Computed values

P-4m2 InGaSb2(100) [zincblende (110)] covered by P42/mnm MgF2(110) / r²SCAN+rVV10 with HSE06 band edges / valence band offset of MgF2 with respect to InGaSb2: -6.76 eV / conduction band offset of MgF2 with respect to InGaSb2: 2.76 eV
bilayer with In2Se3-oct on top of WSSe / HSE06 with r²SCAN's spin-orbit shift (remark: unreliable, as it has next to no gap) / calculated energy gap of WSSe: 1.90 eV / calculated energy gap of In2Se3-oct: 1.50 eV